Computed values

DFT (PBE) gives PrOs4Si2 (Cmmm) (remark: 4f moments left out) a magnetization M of 0.00 μB per atom. r2SCAN+U+rVV10 gives CsTi2ICl4 (C2/m) a magnetization M of 0.00 μB per atom. DFT (PBE) predicts that CuITe2 (No. 14) has a magnetization M of 0.00 μB per atom. r2SCAN+U gives CdFeO2 (No. 12) a magnetization M of 0.00 μB per atom. DFT (r2SCAN) gives O3SbTl (No. 148) a magnetization M of 0.00 μB per atom. DFT (r2SCAN) predicts that HoNiSi (No. 62) has a crystallographic density Dx of 8.38 g cm⁻³, an E_compound − E_competing phases of -26 meV atom⁻¹ and a D(EF) of 0.54 per eV per atom. DFT (PBE) gives MnPTi (No. 189) a formation energy of -1.04 eV per atom. DFT (r2SCAN) gives Cr2H4Zr (No. 88) (no spin) a crystallographic density Dx of 6.11 g cm⁻³, a cohesive energy of 3.22 eV per atom and a D(EF) of 0.61 per eV per atom. DFT (r2SCAN) predicts that S6ScTm3 (No. 146) (remark: 4f levels left out) has a theoretical band gap of 2.45 eV. DFT (PBE) gives Ag2Cl6Pt (No. 162) a V/N of 23.0 Å³/atom. DFT (r2SCAN) gives Gd2NTlYb (No. 123) a bulk modulus K of 83 GPa. hybrid DFT (HSE06) gives LiLuO6WZn (No. 146) a theoretical minimum direct band gap of 4.75 eV and a crystallographic density Dx of 7.62 g cm⁻³. DFT (PBE) predicts that CaH6Y2 (No. 71) has a magnetization M of 0.00 μB per atom. DFT (r2SCAN) gives B4Co3Fe (No. 25) a V/N of 7.7 Å³/atom. r2SCAN+U gives Mn4O9Sr3 (No. 187) a V/N of 12.4 Å³/atom. DFT (PBE) gives Hf3Pt (No. 223) a G-modulus of 39.1 GPa and a modulus of elasticity of 107 GPa. HSEsol gives ordered MgTe0.75S0.25 (No. 121) a formation energy of -1.13 eV per atom. DFT (r2SCAN) gives N2NiW (No. 194) a theoretical band gap of 0.00 eV. hybrid DFT (HSE06) gives K2CuAlC6 (Imma) a theoretical minimum direct band gap of 4.01 eV. hybrid DFT (HSE06) predicts that PtRuTe4 (No. 10) has a theoretical band gap of 0.00 eV. DFT (r2SCAN) predicts that CsPt2Se3 (No. 166) has a high-frequency dielectric constant ε∞ (r2SCAN) of 8.38. DD-r2SCANH predicts that AlF5Mg (No. 71) has a difference between the lowest direct and fundamental band gaps (E_dir − Eg) in DD-r2SCANH of 0.00 eV. r2SCAN+U predicts that F5OTi2 (No. 44) has a largest site-resolved magnetic moment of 0.38 μB, a volume magnetization μ0M of 0.10 T and an E(lowest non-FM order) − E(FM) of -5 meV per magnetic atom. DD-RSH-CAM with spin-orbit coupling predicts that BeF4Ge (No. 11) has a theoretical band gap of 9.16 eV. DFT (r2SCAN) predicts that half-Heusler FeSbTa has a crystallographic density Dx of 11.52 g cm⁻³, an E_compound − E_competing phases of -55 meV atom⁻¹ and a cohesive energy of 5.24 eV per atom. DFT (r2SCAN) predicts that Ge4Pd4Tm3 (No. 71) has a formation energy of -0.95 eV per atom. r2SCAN+U gives Li2MoO5Y2 (No. 15) a formation energy of -2.75 eV per atom. DFT (r2SCAN) gives Fe3Zn (No. 225) a magnetization M of 1.98 μB per atom. r2SCAN+rVV10 predicts that AsMgRb (No. 194) has a formation energy of -0.69 eV per atom. DFT (r2SCAN) predicts that CuMn4Ni3Sb4 (No. 215) has a largest site-resolved magnetic moment of 3.98 μB, a volume magnetization μ0M of 0.95 T, an absolute value of the spin polarization at EF of 73 % and an E(lowest non-FM order) − E(FM) of 105 meV per magnetic atom. DFT (PBE) gives Sr3PbN (Pm-3m) a formation energy of -0.59 eV per atom. r2SCAN+rVV10 predicts that P2Si (No. 111) has a formation energy of -0.04 eV per atom.